Simulation summary

Q: What does CAM-B3LYP give for ZrTi3S8 [R-3m] (remark: doubtful: it includes the strain energy of another functional's geometry)?
A: The mixing enthalpy with respect to Fd-3m TiS2 and Fd-3m ZrS2 is 10.80 meV atom⁻¹.